crystal	space group	case	theory	remark	surface energy per unit area [J/m^2]
Rh2NiIn3(10-10) slab	P-3m1	3.9 Å film	WC	doubtful: it includes the strain energy of another functional's geometry	1.5